Relaxed structures from a DFT study of S on Ir's site at the 1/2⟨110⟩ 60° dislocation in Ir (Fm-3m)

They can include metastable forms and reference structures, such as a clean host or a free molecule. Learned potentials proposed many of the starting structures, and made any amorphous part.

The defect in the dipole's cell (Ir629S), relaxed in PBEsol with the first 423 atoms held:
630
Lattice="41.2196 0 -0.6772 1.2199 26.5685 0.7014 0 0 8.1259" pbc="T T T"
Ir 24.336 1.26 -0.314
Ir 30.854 3.17 -0.224
Ir 26.027 3.374 -0.24
Ir 32.51 5.323 -0.163
Ir 27.737 5.492 -0.171
Ir 22.82 5.698 -0.175
Ir 40.429 3.069 -0.131
Ir 37.247 5.254 -0.142
Ir 34.148 7.5 -0.118
Ir 38.822 7.468 -0.115
Ir 29.502 7.641 -0.119
Ir 24.94 7.872 -0.109
Ir 20.484 8.04 -0.073
Ir 26.536 10.019 -0.053
Ir 16.011 7.983 0.024
Ir 21.998 10.23 -0.01
Ir 23.564 12.403 0.025
Ir 17.475 10.246 0.074
Ir 19.005 12.484 0.07
Ir 25.146 14.57 0.064
Ir 15.953 14.682 0.139
Ir 20.551 14.695 0.09
Ir 22.118 16.889 0.12
Ir 12.946 10.178 0.213
Ir 14.444 12.432 0.158
Ir 11.351 14.57 0.23
Ir 23.715 19.074 0.159
Ir 11.497 7.925 0.259
Ir 9.859 12.287 0.304
Ir 23.893 25.694 0.313
Ir 8.376 9.992 0.387
Ir 5.27 12.09 0.448
Ir 6.76 14.384 0.36
Ir 2.274 7.549 0.544
Ir 6.922 7.704 0.468
Ir 3.773 9.811 0.503
Ir 2.463 0.949 0.604
Ir 3.997 3.19 0.607
Ir 0.762 5.301 0.563
Ir 5.506 5.436 0.586
Ir 7.292 1.122 0.678
Ir 8.803 3.365 0.669
Ir 10.305 5.602 0.677
Ir 12.145 1.304 0.775
Ir 17.028 1.386 0.948
Ir 13.699 3.519 0.879
Ir 21.9 1.357 1.022
Ir 18.641 3.585 1.041
Ir 26.766 1.15 1.052
Ir 28.447 3.265 1.122
Ir 23.597 3.489 1.104
Ir 15.245 5.711 1.092
Ir 38.034 3.048 1.187
Ir 34.88 5.274 1.2
Ir 39.614 5.263 1.228
Ir 30.131 5.398 1.186
Ir 25.317 5.599 1.183
Ir 20.22 5.746 1.175
Ir 36.484 7.469 1.239
Ir 41.159 7.496 1.235
Ir 31.819 7.558 1.235
Ir 27.206 7.746 1.238
Ir 18.258 8.008 1.315
Ir 22.705 7.995 1.259
Ir 28.818 9.905 1.289
Ir 24.265 10.141 1.319
Ir 19.733 10.259 1.379
Ir 25.842 12.299 1.363
Ir 21.284 12.469 1.398
Ir 22.851 14.649 1.43
Ir 5.482 23.209 1.39
Ir 6.988 25.452 1.382
Ir 13.752 7.978 1.495
Ir 15.216 10.219 1.49
Ir 16.726 12.467 1.462
Ir 13.652 14.636 1.533
Ir 18.251 14.704 1.465
Ir 24.428 16.827 1.468
Ir 15.171 16.891 1.512
Ir 19.802 16.921 1.481
Ir 12.038 19.034 1.535
Ir 16.707 19.131 1.51
Ir 21.382 19.122 1.511
Ir 8.789 21.141 1.481
Ir 13.537 21.285 1.504
Ir 18.272 21.353 1.531
Ir 10.291 23.387 1.456
Ir 15.081 23.522 1.514
Ir 11.82 25.629 1.454
Ir 12.154 12.372 1.579
Ir 9.054 14.484 1.645
Ir 10.546 16.768 1.584
Ir 7.398 18.868 1.626
Ir 23.007 21.306 1.554
Ir 24.653 23.467 1.613
Ir 19.867 23.557 1.579
Ir 16.652 25.742 1.564
Ir 21.483 25.749 1.647
Ir 9.222 7.81 1.74
Ir 10.664 10.097 1.656
Ir 7.565 12.187 1.735
Ir 5.95 16.577 1.71
Ir 26.309 25.604 1.682
Ir 6.079 9.893 1.807
Ir 4.466 14.286 1.794
Ir 0.049 0.886 1.904
Ir 1.602 3.119 1.934
Ir 3.131 5.362 1.928
Ir 4.603 7.618 1.871
Ir 1.461 9.747 1.895
Ir 2.972 12.011 1.86
Ir 4.875 1.031 1.997
Ir 6.399 3.274 1.99
Ir 7.892 5.521 1.958
Ir 9.719 1.218 2.072
Ir 11.224 3.461 2.081
Ir 14.583 1.353 2.225
Ir 19.468 1.397 2.347
Ir 16.165 3.555 2.34
Ir 12.782 5.647 2.277
Ir 24.336 1.26 2.395
Ir 21.138 3.581 2.435
Ir 30.854 3.17 2.485
Ir 26.027 3.374 2.469
Ir 32.51 5.323 2.546
Ir 27.737 5.492 2.538
Ir 17.706 5.741 2.507
Ir 22.82 5.698 2.534
Ir 40.429 3.069 2.577
Ir 37.247 5.254 2.567
Ir 34.148 7.5 2.59
Ir 38.822 7.468 2.594
Ir 29.502 7.641 2.589
Ir 24.94 7.872 2.6
Ir 20.484 8.04 2.636
Ir 16.011 7.983 2.732
Ir 26.536 10.019 2.656
Ir 21.998 10.23 2.698
Ir 23.564 12.403 2.733
Ir 4.559 25.355 2.693
Ir 17.475 10.246 2.783
Ir 19.005 12.484 2.778
Ir 25.146 14.57 2.772
Ir 15.953 14.682 2.848
Ir 20.551 14.695 2.799
Ir 17.486 16.921 2.847
Ir 22.118 16.889 2.828
Ir 6.395 21.055 2.807
Ir 11.166 21.22 2.848
Ir 7.888 23.301 2.78
Ir 12.688 23.464 2.837
Ir 9.407 25.544 2.772
Ir 12.946 10.178 2.922
Ir 14.444 12.432 2.867
Ir 11.351 14.57 2.938
Ir 12.857 16.839 2.896
Ir 9.711 18.96 2.923
Ir 14.371 19.093 2.871
Ir 19.045 19.142 2.863
Ir 23.715 19.074 2.867
Ir 15.905 21.333 2.87
Ir 20.639 21.343 2.898
Ir 17.475 23.554 2.904
Ir 14.233 25.7 2.857
Ir 11.497 7.925 2.968
Ir 9.859 12.287 3.013
Ir 8.244 16.68 2.993
Ir 22.258 23.529 2.953
Ir 23.893 25.694 3.022
Ir 19.07 25.762 2.969
Ir 8.376 9.992 3.096
Ir 6.76 14.384 3.069
Ir 5.106 18.754 3.079
Ir 6.922 7.704 3.177
Ir 3.773 9.811 3.212
Ir 5.27 12.09 3.156
Ir 2.463 0.949 3.312
Ir 3.997 3.19 3.316
Ir 0.762 5.301 3.272
Ir 5.506 5.436 3.295
Ir 2.274 7.549 3.253
Ir 7.292 1.122 3.386
Ir 8.803 3.365 3.377
Ir 10.305 5.602 3.386
Ir 12.145 1.304 3.484
Ir 13.699 3.519 3.587
Ir 17.028 1.386 3.657
Ir 21.9 1.357 3.731
Ir 18.641 3.585 3.749
Ir 26.766 1.15 3.761
Ir 28.447 3.265 3.831
Ir 23.597 3.489 3.813
Ir 15.245 5.711 3.801
Ir 38.034 3.048 3.895
Ir 34.88 5.274 3.908
Ir 39.614 5.263 3.937
Ir 30.131 5.398 3.894
Ir 25.317 5.599 3.892
Ir 20.22 5.746 3.883
Ir 36.484 7.469 3.947
Ir 41.159 7.496 3.944
Ir 31.819 7.558 3.943
Ir 27.206 7.746 3.947
Ir 18.258 8.008 4.023
Ir 22.705 7.995 3.968
Ir 28.818 9.905 3.998
Ir 24.265 10.141 4.028
Ir 19.733 10.259 4.088
Ir 25.842 12.299 4.071
Ir 21.284 12.469 4.106
Ir 22.851 14.649 4.139
Ir 5.482 23.209 4.098
Ir 6.988 25.452 4.091
Ir 13.752 7.978 4.203
Ir 15.216 10.219 4.199
Ir 16.726 12.467 4.17
Ir 13.652 14.636 4.241
Ir 18.251 14.704 4.174
Ir 24.428 16.827 4.177
Ir 15.171 16.891 4.221
Ir 19.802 16.921 4.19
Ir 12.038 19.034 4.244
Ir 16.707 19.132 4.218
Ir 21.382 19.122 4.219
Ir 8.789 21.141 4.19
Ir 13.537 21.285 4.213
Ir 18.272 21.353 4.239
Ir 10.291 23.387 4.164
Ir 15.081 23.522 4.222
Ir 11.82 25.629 4.163
Ir 12.154 12.372 4.288
Ir 10.546 16.768 4.292
Ir 7.398 18.868 4.335
Ir 23.007 21.306 4.263
Ir 24.653 23.467 4.322
Ir 19.867 23.557 4.287
Ir 16.652 25.742 4.273
Ir 9.222 7.81 4.449
Ir 10.664 10.097 4.365
Ir 7.565 12.187 4.444
Ir 9.054 14.484 4.353
Ir 5.95 16.577 4.419
Ir 26.309 25.604 4.39
Ir 21.483 25.749 4.355
Ir 6.079 9.893 4.516
Ir 4.466 14.286 4.503
Ir 0.049 0.886 4.613
Ir 1.602 3.119 4.642
Ir 3.131 5.362 4.637
Ir 4.603 7.618 4.579
Ir 1.461 9.747 4.604
Ir 2.972 12.011 4.569
Ir 4.875 1.031 4.705
Ir 6.399 3.274 4.699
Ir 7.892 5.521 4.667
Ir 9.719 1.218 4.78
Ir 11.224 3.461 4.79
Ir 14.583 1.353 4.933
Ir 16.165 3.555 5.048
Ir 12.782 5.647 4.985
Ir 24.336 1.26 5.103
Ir 19.468 1.397 5.056
Ir 21.138 3.581 5.144
Ir 30.854 3.17 5.194
Ir 26.027 3.374 5.178
Ir 27.737 5.492 5.246
Ir 17.706 5.741 5.216
Ir 22.82 5.698 5.243
Ir 40.429 3.069 5.286
Ir 32.51 5.323 5.254
Ir 37.247 5.254 5.275
Ir 34.148 7.5 5.299
Ir 38.822 7.468 5.302
Ir 29.502 7.641 5.298
Ir 24.94 7.872 5.308
Ir 20.484 8.04 5.344
Ir 16.011 7.983 5.441
Ir 26.536 10.019 5.365
Ir 21.998 10.23 5.407
Ir 23.564 12.403 5.442
Ir 4.559 25.355 5.402
Ir 17.475 10.246 5.492
Ir 19.005 12.484 5.487
Ir 25.146 14.57 5.481
Ir 20.551 14.695 5.508
Ir 22.118 16.889 5.537
Ir 6.395 21.055 5.516
Ir 7.888 23.301 5.489
Ir 12.688 23.464 5.546
Ir 9.407 25.544 5.481
Ir 12.946 10.178 5.63
Ir 14.444 12.432 5.576
Ir 11.351 14.57 5.647
Ir 15.953 14.682 5.556
Ir 12.857 16.839 5.605
Ir 17.486 16.921 5.556
Ir 9.711 18.96 5.631
Ir 14.371 19.093 5.58
Ir 19.045 19.142 5.572
Ir 23.715 19.074 5.576
Ir 11.166 21.22 5.557
Ir 15.905 21.333 5.579
Ir 20.639 21.343 5.607
Ir 17.475 23.554 5.613
Ir 14.233 25.7 5.565
Ir 11.497 7.925 5.676
Ir 9.859 12.287 5.722
Ir 8.244 16.68 5.702
Ir 22.258 23.529 5.662
Ir 23.893 25.694 5.73
Ir 19.07 25.762 5.678
Ir 8.376 9.992 5.804
Ir 6.76 14.384 5.778
Ir 5.106 18.754 5.788
Ir 6.922 7.704 5.885
Ir 3.773 9.811 5.921
Ir 5.27 12.09 5.865
Ir 2.463 0.949 6.021
Ir 3.997 3.19 6.024
Ir 0.762 5.301 5.981
Ir 5.506 5.436 6.003
Ir 2.274 7.549 5.961
Ir 7.292 1.122 6.095
Ir 8.803 3.365 6.086
Ir 10.305 5.602 6.094
Ir 12.145 1.304 6.192
Ir 13.699 3.519 6.296
Ir 17.028 1.386 6.366
Ir 21.9 1.357 6.439
Ir 26.766 1.15 6.47
Ir 28.447 3.265 6.539
Ir 23.597 3.489 6.521
Ir 18.641 3.585 6.458
Ir 15.245 5.711 6.509
Ir 38.034 3.048 6.604
Ir 34.88 5.274 6.617
Ir 39.614 5.263 6.645
Ir 30.131 5.398 6.603
Ir 25.317 5.599 6.6
Ir 20.22 5.746 6.592
Ir 36.484 7.469 6.656
Ir 41.159 7.496 6.652
Ir 31.819 7.558 6.652
Ir 27.206 7.746 6.655
Ir 18.258 8.008 6.732
Ir 22.705 7.995 6.677
Ir 28.818 9.905 6.707
Ir 24.265 10.141 6.737
Ir 19.733 10.259 6.796
Ir 25.842 12.299 6.78
Ir 21.284 12.469 6.815
Ir 22.851 14.649 6.848
Ir 5.482 23.209 6.807
Ir 6.988 25.452 6.799
Ir 13.752 7.978 6.912
Ir 15.216 10.219 6.908
Ir 16.726 12.467 6.879
Ir 18.251 14.704 6.882
Ir 24.428 16.827 6.886
Ir 15.171 16.891 6.929
Ir 19.802 16.921 6.899
Ir 16.707 19.132 6.927
Ir 21.382 19.122 6.928
Ir 8.789 21.141 6.899
Ir 13.537 21.285 6.922
Ir 18.272 21.353 6.948
Ir 10.291 23.387 6.873
Ir 15.081 23.522 6.931
Ir 11.82 25.629 6.871
Ir 12.154 12.372 6.997
Ir 13.652 14.636 6.95
Ir 10.546 16.768 7.001
Ir 7.398 18.868 7.043
Ir 12.038 19.034 6.952
Ir 23.007 21.306 6.971
Ir 24.653 23.467 7.03
Ir 19.867 23.557 6.996
Ir 16.652 25.742 6.982
Ir 10.664 10.097 7.074
Ir 9.054 14.484 7.062
Ir 5.95 16.577 7.128
Ir 26.309 25.604 7.099
Ir 21.483 25.749 7.064
Ir 9.222 7.81 7.158
Ir 6.079 9.893 7.224
Ir 7.565 12.187 7.153
Ir 4.466 14.286 7.211
Ir 0.049 0.886 7.322
Ir 3.131 5.362 7.346
Ir 4.603 7.618 7.288
Ir 1.461 9.747 7.313
Ir 2.972 12.011 7.277
Ir 4.875 1.031 7.414
Ir 1.602 3.119 7.351
Ir 6.399 3.274 7.407
Ir 7.892 5.521 7.376
Ir 9.719 1.218 7.489
Ir 11.224 3.461 7.498
Ir 14.583 1.353 7.642
Ir 12.782 5.647 7.694
Ir 19.468 1.397 7.765
Ir 16.165 3.555 7.757
Ir 21.138 3.581 7.852
Ir 17.706 5.741 7.925
Ir 4.559 25.355 8.11
Ir 6.395 21.055 8.225
Ir 7.888 23.301 8.198
Ir 9.407 25.544 8.19
Ir 12.857 16.839 8.313
Ir 17.486 16.921 8.265
Ir 9.711 18.96 8.34
Ir 14.371 19.093 8.289
Ir 19.045 19.142 8.28
Ir 11.166 21.22 8.266
Ir 15.905 21.333 8.287
Ir 20.639 21.343 8.316
Ir 12.688 23.464 8.254
Ir 17.475 23.554 8.321
Ir 14.233 25.7 8.274
Ir 8.244 16.68 8.411
Ir 22.258 23.529 8.371
Ir 19.07 25.762 8.387
Ir 5.106 18.754 8.497
Ir 34.021 0.872 -0.252
Ir 29.19 1.042 -0.29
Ir 38.842 0.849 -0.187
Ir 35.643 3.057 -0.19
Ir 35.735 9.689 -0.088
Ir 40.366 9.701 -0.113
Ir 31.112 9.807 -0.073
Ir 37.293 11.892 -0.067
Ir 38.822 14.127 -0.06
Ir 40.336 16.373 -0.083
Ir 41.8 18.624 -0.06
Ir 32.692 11.974 -0.039
Ir 28.119 12.184 -0.008
Ir 34.266 14.146 -0.006
Ir 29.71 14.355 0.033
Ir 35.818 16.337 0.016
Ir 31.301 16.519 0.08
Ir 26.731 16.742 0.107
Ir 32.939 18.649 0.122
Ir 37.274 18.576 0.066
Ir 28.35 18.902 0.16
Ir 30.159 21.049 0.205
Ir 25.384 21.239 0.206
Ir 35.094 20.764 0.267
Ir 40.245 20.88 0.278
Ir 31.898 23.169 0.288
Ir 27.053 23.379 0.271
Ir 28.73 25.498 0.338
Ir 3.66 16.479 0.443
Ir 36.797 22.988 0.358
Ir 38.452 25.202 0.436
Ir 33.594 25.283 0.386
Ir 0.67 11.952 0.55
Ir 2.171 14.211 0.513
Ir 41.786 23.074 0.476
Ir 36.428 0.845 1.126
Ir 31.607 0.946 1.085
Ir 33.252 3.097 1.147
Ir 41.103 14.158 1.249
Ir 33.419 9.734 1.274
Ir 38.052 9.678 1.257
Ir 34.99 11.918 1.304
Ir 39.591 11.91 1.261
Ir 30.404 12.081 1.332
Ir 36.545 14.107 1.324
Ir 38.061 16.35 1.318
Ir 3.971 20.984 1.346
Ir 2.134 25.279 1.274
Ir 31.984 14.226 1.368
Ir 27.431 14.468 1.404
Ir 33.572 16.366 1.394
Ir 29.024 16.634 1.447
Ir 39.531 18.614 1.386
Ir 30.652 18.789 1.501
Ir 26.042 18.999 1.514
Ir 32.531 20.933 1.558
Ir 37.805 20.86 1.599
Ir 27.766 21.152 1.567
Ir 29.466 23.277 1.632
Ir 34.323 23.057 1.696
Ir 31.156 25.39 1.707
Ir 39.34 23.049 1.754
Ir 36.024 25.215 1.761
Ir 1.381 16.41 1.882
Ir 2.832 18.654 1.853
S 35.095 19.093 1.912
Ir 40.919 25.245 1.854
Ir 29.188 1.043 2.418
Ir 1.483 20.936 2.441
Ir 34.019 0.873 2.457
Ir 38.855 0.86 2.523
Ir 35.643 3.056 2.518
Ir 35.734 9.689 2.621
Ir 40.367 9.7 2.596
Ir 31.111 9.806 2.634
Ir 37.293 11.889 2.638
Ir 38.822 14.128 2.646
Ir 40.329 16.374 2.624
Ir 41.793 18.624 2.647
Ir 32.689 11.971 2.674
Ir 28.12 12.185 2.7
Ir 34.263 14.142 2.702
Ir 29.711 14.354 2.742
Ir 35.812 16.3 2.709
Ir 37.243 18.537 2.706
Ir 3.048 23.116 2.669
Ir 31.299 16.506 2.78
Ir 26.733 16.742 2.815
Ir 32.941 18.629 2.779
Ir 28.355 18.903 2.864
Ir 30.166 21.049 2.922
Ir 25.381 21.239 2.915
Ir 40.245 20.883 2.99
Ir 31.891 23.161 2.997
Ir 27.055 23.379 2.98
Ir 28.73 25.498 3.048
Ir 35.287 20.996 3.092
Ir 36.907 23.048 3.064
Ir 38.485 25.23 3.147
Ir 33.589 25.286 3.093
Ir 2.171 14.212 3.222
Ir 3.662 16.478 3.152
Ir 41.789 23.074 3.188
Ir 0.671 11.952 3.259
Ir 36.434 0.847 3.836
Ir 31.609 0.941 3.794
Ir 33.252 3.096 3.856
Ir 33.419 9.734 3.982
Ir 38.051 9.681 3.968
Ir 34.99 11.911 4.012
Ir 39.591 11.911 3.969
Ir 30.4 12.072 4.042
Ir 36.546 14.108 4.033
Ir 41.102 14.159 3.956
Ir 38.067 16.354 4.037
Ir 2.134 25.279 3.984
Ir 31.987 14.237 4.076
Ir 27.433 14.468 4.112
Ir 33.569 16.391 4.1
Ir 39.515 18.61 4.068
Ir 3.968 20.984 4.055
Ir 29.023 16.633 4.155
Ir 30.659 18.784 4.188
Ir 26.047 19 4.223
Ir 35.099 18.57 4.257
Ir 32.639 20.94 4.265
Ir 37.799 20.851 4.301
Ir 27.761 21.149 4.276
Ir 29.463 23.273 4.341
Ir 34.315 23.095 4.421
Ir 31.152 25.39 4.416
Ir 39.325 23.047 4.466
Ir 36.033 25.22 4.467
Ir 1.38 16.412 4.59
Ir 2.832 18.652 4.558
Ir 40.91 25.242 4.563
Ir 29.187 1.043 5.127
Ir 1.474 20.931 5.148
Ir 34.021 0.874 5.167
Ir 38.849 0.855 5.232
Ir 35.643 3.057 5.228
Ir 35.735 9.688 5.329
Ir 40.367 9.701 5.304
Ir 31.113 9.808 5.343
Ir 37.288 11.909 5.347
Ir 40.333 16.373 5.327
Ir 32.691 11.979 5.382
Ir 28.118 12.183 5.41
Ir 34.266 14.148 5.413
Ir 38.825 14.129 5.356
Ir 35.827 16.336 5.439
Ir 41.768 18.626 5.363
Ir 3.042 23.114 5.378
Ir 29.712 14.354 5.451
Ir 31.296 16.513 5.492
Ir 26.734 16.743 5.522
Ir 37.316 18.568 5.515
Ir 32.871 18.652 5.561
Ir 28.383 18.904 5.575
Ir 30.175 21.046 5.624
Ir 25.376 21.239 5.625
Ir 35.187 20.888 5.725
Ir 40.234 20.883 5.697
Ir 31.89 23.165 5.704
Ir 27.052 23.378 5.689
Ir 36.83 23.014 5.779
Ir 33.594 25.288 5.813
Ir 28.729 25.498 5.757
Ir 2.171 14.212 5.93
Ir 3.66 16.478 5.861
Ir 41.784 23.071 5.896
Ir 38.464 25.214 5.858
Ir 0.671 11.952 5.968
Ir 36.43 0.845 6.544
Ir 31.607 0.947 6.503
Ir 33.251 3.097 6.565
Ir 33.42 9.733 6.691
Ir 38.051 9.679 6.673
Ir 34.991 11.913 6.721
Ir 39.591 11.909 6.676
Ir 30.399 12.071 6.748
Ir 36.548 14.103 6.739
Ir 41.102 14.159 6.666
Ir 38.083 16.341 6.743
Ir 2.131 25.277 6.693
Ir 31.985 14.235 6.789
Ir 27.432 14.469 6.821
Ir 33.565 16.393 6.829
Ir 39.534 18.621 6.821
Ir 3.975 20.984 6.764
Ir 29.02 16.633 6.866
Ir 35.099 18.51 6.853
Ir 30.648 18.788 6.933
Ir 26.048 19 6.926
Ir 32.605 20.943 6.97
Ir 37.776 20.856 7.003
Ir 27.772 21.151 6.982
Ir 29.47 23.276 7.049
Ir 34.346 23.046 7.124
Ir 31.156 25.391 7.121
Ir 39.318 23.038 7.173
Ir 36.027 25.213 7.178
Ir 1.379 16.411 7.297
Ir 2.829 18.655 7.261
Ir 40.908 25.24 7.272
Ir 1.492 20.938 7.859
Ir 3.054 23.117 8.087
